[PBEsol] TiNbSi4 (#22), neutral Ti_{Nb}, supercell size: 36 atoms: electronic DOS in a window of about ±0.4 eV centered on the Fermi energy = 0.280 states/eV per atom
[r2SCAN] Ta3Ge5Si (C2), Nb substituting for Ta (next to 7 Ge and 3 Si), 1 in 9: electronic DOS in a window of about ±0.4 eV centered on the Fermi energy = 0.300 states/eV per atom
[PBEsol] BaMg14Ga (#38), Cd_{Mg} (site 1 of 7), 1/28 substitution: electronic DOS in a window of about ±0.4 eV centered on the Fermi energy = 0.456 states/eV per atom
[PBEsol+SOC] TiNbAl6 (#65): electronic DOS in a window of about ±0.4 eV centered on the Fermi energy = 0.329 states/eV per atom
[r2SCAN] Ta5NbC3 (#8): electronic DOS in a window of about ±0.4 eV centered on the Fermi energy = 0.362 states/eV per atom
[PBEsol] TaNbVN3 (#174), S_{N}, 11.1% S-doped: electronic DOS in a window of about ±0.4 eV centered on the Fermi energy = 0.347 states/eV per atom
[PBE] Ti6BSi2 (P-62m), neutral Ti vacancy (11-fold site), 27-atom cell: electronic DOS in a window of about ±0.4 eV centered on the Fermi energy = 0.901 states/eV per atom
[PBE] FeCoPd (I4mm): electronic DOS in a window of about ±0.4 eV centered on the Fermi energy = 0.930 states/eV per atom, degree of spin polarisation around EF = -64.30 %, max. atomic spin moment ms = 2.874 Bohr magnetons
[PBE] PtCoCu2Al4 (#25): electronic DOS in a window of about ±0.4 eV centered on the Fermi energy = 0.336 states/eV per atom
[PBEsol] delta′-dititanium nitride: electronic DOS in a window of about ±0.4 eV centered on the Fermi energy = 0.482 states/eV per atom
[PBE+D3(BJ)] NbWS4 (#187), Cl_{S} (next to 3 Nb), 1/16 substitution: electronic DOS in a window of about ±0.4 eV centered on the Fermi energy = 0.278 states/eV per atom
[vdW-DF] MoVS4 (P-6m2), Bi substituting for Mo, 1 in 4: electronic DOS in a window of about ±0.4 eV centered on the Fermi energy = 0.471 states/eV per atom, degree of spin polarisation around EF = -18.19 %, total spin magnetic moment of the cell = 2.716 Bohr magnetons, max. atomic spin moment ms = 0.701 Bohr magnetons
[PBEsol] SnCSi6 (#111), Sb_{Si} (next to 1 C), 1/24 substitution: electronic DOS in a window of about ±0.4 eV centered on the Fermi energy = 0.232 states/eV per atom
[PBEsol] TiTaCN (R3m), Nb substituting for Ta, 1 in 7: electronic DOS in a window of about ±0.4 eV centered on the Fermi energy = 0.325 states/eV per atom
[PBE] manganese aluminium boride MAB phase, Mo_{Mn}, 1/10 substitution: electronic DOS in a window of about ±0.4 eV centered on the Fermi energy = 0.570 states/eV per atom, degree of spin polarisation around EF = 23.15 %, total spin magnetic moment of the cell = 3.466 Bohr magnetons, max. atomic spin moment ms = 0.544 Bohr magnetons
[PBEsol] Hf3Ni2Si3 (#63), Ge_{Si} (next to 2 Ni), 8.33% Ge-doped: electronic DOS in a window of about ±0.4 eV centered on the Fermi energy = 0.480 states/eV per atom
[vdW-DF-cx] 2H-gold, Pt_{Au}, 1/36 substitution: electronic DOS in a window of about ±0.4 eV centered on the Fermi energy = 0.279 states/eV per atom
[PBE] Ti3Zr3N4 (#8): electronic DOS in a window of about ±0.4 eV centered on the Fermi energy = 0.614 states/eV per atom
[PBEsol] W3MoSi8 (#71): electronic DOS in a window of about ±0.4 eV centered on the Fermi energy = 0.132 states/eV per atom
[r2SCAN] Ta6CN2 (#149), neutral Va_{N} (site 1 of 2), supercell size: 27 atoms: electronic DOS in a window of about ±0.4 eV centered on the Fermi energy = 0.426 states/eV per atom
[PBEsol] IrRh2Al3 (#12), Sn_{Al} (next to 2 Ir and 6 Rh), 1/12 substitution: electronic DOS in a window of about ±0.4 eV centered on the Fermi energy = 0.361 states/eV per atom
[PBEsol] Ni2AuAlSb2 (#160): electronic DOS in a window of about ±0.4 eV centered on the Fermi energy = 0.408 states/eV per atom
[PBE] RhCoPtAl3 (#99): electronic DOS in a window of about ±0.4 eV centered on the Fermi energy = 0.417 states/eV per atom, degree of spin polarisation around EF = 13.71 %, max. atomic spin moment ms = 0.730 Bohr magnetons
[PBEsol] TiTaSi4 (#22), neutral Va_{Ti}, supercell size: 36 atoms: electronic DOS in a window of about ±0.4 eV centered on the Fermi energy = 0.303 states/eV per atom